Al5CuAg4 (P-6m2, No. 187), at p = 3 GPa by AM05 -> density of states within about 0.2 eV of the Fermi level 0.245 states/eV per atom
ordered Sn0.2Ge0.2Si0.6 (R3m, No. 160), under biaxial strain of +2% in the (0001) plane, other dimensions fixed by DFT (PBEsol) -> density of states within about 0.2 eV of the Fermi level 0.058 states/eV per atom, energy relative to the unstrained cell 9.367 meV/atom, mean in-plane stress, positive in tension 3.229 GPa
CuAl (R-3m, No. 166), ε_biax = +1% in the (10-10) plane by r2SCAN meta-GGA -> density of states within about 0.2 eV of the Fermi level 0.295 states/eV per atom
1T-NiTe2 by r2SCAN+rVV10 -> density of states within about 0.2 eV of the Fermi level 0.511 states/eV per atom, mean Fermi velocity 5.845 10⁵ m/s